Computed values

Crystal	Symmetry	System	Method	Maximum distance from Ta to its first-shell neighbors [Å]	Perpendicular strain ε⊥ along the (100) normal [%]
ditantalum pentoxide	#59	biaxial ε∥ = -2.25%, (100) plane	PBE	2.185	1.628